Compound  Symmetry  System  Method  Remark  Result
InGaZnO4  No. 10  In-site W complexed with the Ga vacancy, Ga and Zn ordered in rows, charge +2, spin 1, on the In site with 6 O at a mean 2.19 Å, about C1 symmetry, nucleus: Ga with 5 O at 1.86 to 2.17 Å, 4.01 Å from the atom with the most spin  PBEsol on HSE06 geometries  -  CQ(⁶⁹Ga) -11.6 MHz; N↑ − N↓ in the atom's Voronoi cell -0.007 electrons
α-Ge  -  substitutional Ru, 1 × 10²⁰ neutral defects per cubic centimeter  r2SCAN + T-matrix and Boltzmann transport  this method missed its lab check  phonon thermal conductivity at 300 K with the defect's mass mismatch but unchanged force constants 57.1 W/(m K); lattice thermal conductivity κL at 300 K including only the force-constant perturbation of the defect 51.4 W/(m K)